Calculated properties

Formula, System, Theory, Lowest optical phonon at the zone centre (negative if imaginary) [cm⁻¹]
GeBi₂Te₄, free-standing 2D crystal, DFT (PBEsol), 31.68